DFT results

Task: estimate the r2SCAN result for a neutral B monovacancy (VB) in cubic boron phosphide (54-atom cell, B-rich) (remark: doubtful).
Answer: E_f 4.05 eV

Task: estimate the PBE result for Ir1 Ni3 Si4 (Pm).
Answer: formation enthalpy -0.55 eV atom⁻¹

Task: estimate the AM05 result for Sb-site Si (SiSb) (site 3 of 4) in Al1 As2 In5 Sb4 (P3m1) (1 in 16) (remark: doubtful: it includes the strain energy of another functional's geometry).
Answer: ΔE_sub 0.90 eV

Q: What does PBE give for the (112̄0) face of As1 Ga1 In2 P2 (P3m1) (8.2 Å film)?
A: The IP is 5.13 eV.